DFT results

GGA-PBEsol gives Na2TiNi2S4 (space group C2/m) a volume of 16.3 Å3/atom. PET-OMat-S (machine-learned potential) predicts that Nb2Co2Al (space group C2/m) has a volume of 14.5 Å3/atom. GGA-PBEsol gives Nb2VCr (space group C2) a volume of 14.8 Å3/atom. PET-OMat-S (machine-learned potential) predicts that Nb3Co4Ag (space group C2/m) has a volume of 14.3 Å3/atom. CHGNet 0.3.0 (machine-learned potential) predicts that VSnO2 (space group R-3m) has a volume of 14.3 Å3/atom. BEEF-vdW predicts that InGeGaTe3 (space group Fmm2) has a volume of 30.3 Å3/atom. r²SCAN predicts that VCrMnSi (space group F-43m) (remark: doubtful) has a volume of 11.8 Å3/atom. GGA-PBEsol gives Ba2SiSe5 (space group Cm) a volume of 29.7 Å3/atom.